tetragonal Ag2 Br1 Cl3 Cs3 I1 (I-4m2) | DFT (PBEsol) | electron effective mass 0.36 m0
tetragonal cadmium diarsenide (CdAs2) (I4_122), +1.6% biaxial strain in the (100) plane, other dimensions held | HLE17 | electron effective mass 0.11 m0; vs experimental value: unstrained CdAs2 (I4122): electron mass 0.2 m_e